DFT results

I4/mcm Cr5B3(001) on I41/amd YSi2(001) / r²SCAN+rVV10 / work of separation: 5.55 J/m² / shortest distance across: 2.42 Å / contact potential: -0.233 eV
Sr2Nb5O9(001) grown on ZrB2(10-11) / r²SCAN+rVV10 / work of separation: 2.02 J/m² / shortest distance across: 2.23 Å / contact potential: -1.25 eV
cubic GaN(110) grown on GeSe(100) / r²SCAN+rVV10 / work of separation: 1.01 J/m² / shortest distance across: 2.07 Å / interface dipole: 0.118 eV
RbSmS2(10-14) grown on BaSnO3(110) / r²SCAN+rVV10 / work of separation: 0.806 J/m² / shortest distance across: 2.32 Å / interface dipole: -0.225 eV
Sn(110) grown on TmAu(110) / r²SCAN+rVV10 / work of separation: 1.88 J/m² / shortest distance across: 2.77 Å / contact potential: 0.905 eV
BaMg2P2(0001) grown on MoSe2(0001) / r²SCAN+rVV10 / work of separation: 0.433 J/m² / shortest distance across: 2.92 Å / interface dipole: -0.291 eV
CaNb2O6(010) grown on CaWO4(001) / r²SCAN+rVV10 / work of separation: 1.54 J/m² / shortest distance across: 2.09 Å / interface dipole: 0.412 eV
BaAu2P4(111) grown on Ta3N5(001) / r²SCAN+rVV10 / work of separation: 1.40 J/m² / shortest distance across: 2.06 Å / interface dipole: 0.329 eV
Sb2S3(100) grown on HfSe2(0001) / r²SCAN+rVV10 / work of separation: 0.239 J/m² / shortest distance across: 3.38 Å / interface dipole: -0.0330 eV
Im-3m Ta(100) on C2/c Bi2Ti4O11(100) / r²SCAN+rVV10 (remark: this method failed a lab check: work of separation) / work of separation: 2.90 J/m²
Zr3Al3C5(0001) grown on Mg3NF3(100) / r²SCAN+rVV10 (remark: this method failed a lab check: work of separation) / work of separation: 1.24 J/m²
R3m NiS(02-21) on I4/mmm Ba2ZrS4(001) / r²SCAN+rVV10 (remark: this method failed a lab check: work of separation) / work of separation: 0.814 J/m²
Li(100) grown on Ni3Se2(10-11) / r²SCAN+rVV10 / work of separation: 2.08 J/m² / shortest distance across: 2.35 Å / contact potential: -1.62 eV
Mg(10-11) grown on LuNbO4(110) / r²SCAN+rVV10 (remark: this method failed a lab check: work of separation) / work of separation: 0.962 J/m²
AlB2(0001) grown on Os(10-11) / r²SCAN+rVV10 / work of separation: 5.68 J/m² / shortest distance across: 2.45 Å / contact potential: -1.57 eV
Au(100) grown on CdO(100) / r²SCAN+rVV10 (remark: this method failed a lab check: work of separation) / work of separation: 1.27 J/m²
HfH2(101) grown on Sn(110), fit 2 / r²SCAN+rVV10 / work of separation: 1.62 J/m² / shortest distance across: 2.43 Å / contact potential: -0.773 eV
tetragonal PbTiO3(100) grown on Na2O(110) / r²SCAN+rVV10 / work of separation: 2.26 J/m² / shortest distance across: 1.87 Å / interface dipole: 2.33 eV
TiO2(110) [P42/mnm] grown on Ba2ZrO4(110), fit 2 / r²SCAN+rVV10 / work of separation: 1.60 J/m² / shortest distance across: 1.80 Å / interface dipole: 1.67 eV
Ni3Sn4(100) grown on CaSb2O6(10-12) / r²SCAN+rVV10 (remark: this method failed a lab check: work of separation) / work of separation: 1.52 J/m²
TiN(100) grown on AgCl(100) / r²SCAN+rVV10 (remark: this method failed a lab check: work of separation) / work of separation: 1.06 J/m²
Fm-3m Al(111) on P212121 ZnO2H2(010) / r²SCAN+rVV10 (remark: this method failed a lab check: work of separation) / work of separation: 1.25 J/m²
Ag(111) on ZnTiO3(0001) (ilmenite structure) / r²SCAN+rVV10 (remark: this method failed a lab check: a work of adhesion's change between two substrates) / work of separation: 0.950 J/m² / work of adhesion (at most twice the metal's surface energy): 0.952 J/m² / contact angle: 103 degrees
MgF2(110) grown on PbS(110), fit 3 / r²SCAN+rVV10 / work of separation: 0.326 J/m² / shortest distance across: 2.62 Å / interface dipole: 0.565 eV